Compound, Symmetry, Case, Theory, Remark, Result
(111)-oriented orthorhombic OsAl6 surface, Cmcm, slab: large, "BEEF-vdW, on RPBE's structures", -, BEEF-vdW chlorine adsorption energy E_ads -1.91 eV; BEEF-vdW-computed energy of adsorption for OH -1.87 eV; BEEF-vdW adsorption energy difference E_ads(Cl) − E_ads(OH) -0.03 eV
PdTi4Te8, P-3m1, (02-21) surface, "BEEF-vdW, on RPBE's structures", -, BEEF-vdW chlorine adsorption energy E_ads -1.34 eV
(210)-oriented orthorhombic MgGaAl surface, Pnma, slab: large, "BEEF-vdW, on RPBE's structures", -, BEEF-vdW chlorine adsorption energy E_ads -1.40 eV; BEEF-vdW-computed energy of adsorption for OH -1.30 eV; BEEF-vdW adsorption energy difference E_ads(Cl) − E_ads(OH) -0.10 eV
(106)-oriented tetragonal Zn2Al surface, P4/mmm, slab: large, "BEEF-vdW, on RPBE's structures", relaxed again to a volume 8% larger than its try's, BEEF-vdW chlorine adsorption energy E_ads -1.26 eV; BEEF-vdW-computed energy of adsorption for OH -0.93 eV; BEEF-vdW adsorption energy difference E_ads(Cl) − E_ads(OH) -0.33 eV